Simulation summary

At the r2SCAN+rVV10 level, a Pt atom (in a molecule with no bond to the surface; bonded to 8 C) of intact adsorbed Pt(MeCp)Me3 on amorphous Al2O3 with 7.2 OH per nm² (coverage 0.90 per nm²) (remark: one small patch, and a learned potential made the glass; the surface is metastable, as it has a lower form) shows a Pt-C bond length (min) of 2.06 angstrom, a length of the longest platinum–carbon bond of 2.36 angstrom and a vertical position with respect to the top non-H surface atom prior to adsorption of 1.8 angstrom. At the r2SCAN+rVV10 level, a Pt atom (bonded to 4 C, and to 3 Ru of the surface) of intact adsorbed Pt(MeCp)Me3 on clean Ru(0001) (coverage 0.99 per nm²) (remark: partly dissociated, with a bond stretched by over 18%; at best metastable, as a reacted form is lower) shows a Pt-C bond length (min) of 2.11 angstrom, a length of the longest platinum–carbon bond of 2.21 angstrom, a shortest adsorbate–surface Pt–Ru distance of 2.66 angstrom, a longest Pt–Ru bond length to the surface of 2.86 angstrom and a vertical position with respect to the top non-H surface atom prior to adsorption of 2.3 angstrom.